r2SCAN predicts that Ga on P's site in zinc-blende InP (F-43m) (in its lowest form at each charge) (remark: the same atoms are lower as another defect; the spin is unsure) has a (+/0) level relative to the valence band maximum of 0.27 eV, a dε(+1/0)/dP, referenced to the VBM of -18 meV/GPa and a d[E_C − ε(+1/0)]/dP of 103 meV/GPa.
r2SCAN+rVV10 on r2SCAN geometries predicts that Mn interstitial in a-Al2O3 (mean over the most stable site of each cell) (remark: not checked against measurements; a learned potential made the glass) has a (3+/2+) level relative to the valence band maximum of 0.63 eV.
DD-r2SCAN predicts that a defect pair of Hf at the Al position and Hf at the Al position (HfAl–HfAl) in AlN (lowest-energy structure taken separately for each charge) (remark: the spin is unsure; not checked against measurements) has a (+/0) level relative to the valence band maximum of 4.95 eV, a dε(+1/0)/dP, referenced to the VBM of 3 meV/GPa and a d[E_C − ε(+1/0)]/dP of 41 meV/GPa.
HSE06 gives Ce at the Hf position (CeHf) in ordered Hf0.5Zr0.5O2 (No. 65) (remark: less sure for a partly filled d or f shell; the host's gap may be too narrow; not checked against measurements) a (0/−) level relative to the valence band maximum of 3.35 eV and a (0/−) level's depth below the conduction band minimum of 2.01 eV.
HSE06 + a hydrogenic model with r2SCAN's band mass gives Cl at the Se position (ClSe) in ordered ZnSe0.25S0.75 (No. 215) (ordered phase of the alloy) (remark: the host's gap may be too narrow; this method missed its lab check) a (+/0) level relative to the valence band maximum of 3.00 eV and a (+/0) level's depth below the conduction band minimum of 0.03 eV.
DD-RSH-CAM + a hydrogenic model with r2SCAN's band mass predicts that Ag at the Bi position (AgBi) in BiSbTe3 (No. 10) (ordered phase of the alloy) (remark: an unsure finite-size correction; spin-orbit coupling matters here, and is left out; less sure for a partly filled d or f shell; this method missed its lab check) has a (0/−) level relative to the valence band maximum of 0.00 eV, a (0/−) level's depth below the conduction band minimum of 0.47 eV, a (−/2−) level relative to the valence band maximum of 0.00 eV and a (−/2−) level's depth below the conduction band minimum of 0.47 eV.
r2SCAN gives Sb at the Y position (SbY) in cubic Y2O3 (lowest-energy structure taken separately for each charge) (remark: not checked against measurements) a (2+/0) level relative to the valence band maximum of 2.41 eV, a dε(+2/0)/dP, referenced to the VBM of 34 meV/GPa and a d[E_C − ε(+2/0)]/dP of -7 meV/GPa.
r2SCAN gives a defect pair of Fe at the Ga position and Sn at the Ga position (FeGa–SnGa) in β-Ga2O3 (No. 12) (lowest-energy structure taken separately for each charge) (remark: not checked against measurements) a (+/0) level relative to the valence band maximum of 2.76 eV, a dε(+1/0)/dP, referenced to the VBM of 17 meV/GPa and a d[E_C − ε(+1/0)]/dP of 28 meV/GPa.
r2SCAN+rVV10 on r2SCAN geometries gives Zn interstitial in a-Na2Si2O5 (mean over the most stable site of each cell) (remark: not checked against measurements; a learned potential made the glass) a (2+/0) level relative to the valence band maximum of 2.74 eV.
HISS gives Zr on Si's site next to interstitial O in alpha-quartz SiO2 (P3221) (net spin 0 μB at charge 0 and 1 μB at charge -1) (remark: this method missed its lab check) a (0/−) level relative to the valence band maximum of 4.43 eV and a (0/−) level's depth below the conduction band minimum of 4.55 eV.
PBEsol on r2SCAN geometries gives Co interstitial in a-Ge2As3Se5 (mean over the most stable site of each cell) (remark: not checked against measurements; a learned potential made the glass; the guest binds to a flaw of the glass in some cells; charge or spin leaves the guest in some cells; inside a band) a (3+/2+) level relative to the valence band maximum of -0.38 eV.
DD-r2SCAN gives a defect pair of B at the Ga position and Cd at the Ga position (BGa–CdGa) in GaN (lowest-energy structure taken separately for each charge) (remark: not checked against measurements) a (0/−) level relative to the valence band maximum of 0.89 eV, a dε(0/-1)/dP, referenced to the VBM of -3 meV/GPa and a d[E_C − ε(0/-1)]/dP of 41 meV/GPa.